Simulation summary

Within r2SCAN, a neutral vacant oxygen site in rhombohedral ZrTl2TeO6 (space group No. 146) (O-rich) is found to have a defect formation enthalpy ΔH_f of 2.98 eV.